DFT results

We ran HSE06 hybrid DFT on interstitial Si near the interface of SiO2 on Si3N4 (6.6 Å into the amorphous Si3N4 from interface 2, bonded to 4 N at charge +4, bonded to 1 H + 2 N + 1 Si at charge -2) (remark: one site in one model; its rebonding leaves an atom further out short of a bond; the defect moves or rebonds away from this site) and found that its IAO charge of the Si atom, charge state +1 is 1.51 e and its max. Hirshfeld spin per atom (Si, q = +1) is 0.57 μ_B.